Simulation summary

LiTlMgSe3 (space group #8) was studied in r²SCAN+rVV10, where its volume per atom equals 27 A^3/atom.
Within r2SCAN, Ruddlesden–Popper Sr3Rh2O7 is found to have a volume per atom of 13 A^3/atom.
Within r2SCAN, Ag4In3 (space group I4/mmm) is found to have a volume per atom of 20 A^3/atom.
Within r2SCAN, Nb3W2B6 (space group #65) is found to have a volume per atom of 10 A^3/atom.